Computed values

Formula; Symmetry; Theory; Remark; Result
Pt2Pb7Sn; Cm; PET-OMAD-S (machine-learned potential); -; incompressibility 47 GPa
ZnSnO3; R3m; DFT (LDA); without LO-TO splitting; highest-frequency Γ mode without LO–TO splitting 588 1/cm